Calculated properties

DFT (r2SCAN) predicts that V2AlB6 (#191) has a width of the energy window where the principal components of Re ε differ in sign of 0.00 eV, a CIE 1976 a,b chroma of 2, a lightness L* of 78, a color coordinate a* of 2, a CIELAB yellow-blue coordinate b* of 1 and a plasma energy (minimum over polarisation directions) of 3.33 eV.
DFT (r2SCAN) gives NbW (#65) a width of the energy window where the principal components of Re ε differ in sign of 0.00 eV, a CIE 1976 a,b chroma of 2, a lightness L* of 80.7, a color coordinate a* of 1, a CIELAB yellow-blue coordinate b* of 2 and a plasma energy (minimum over polarisation directions) of 8.02 eV.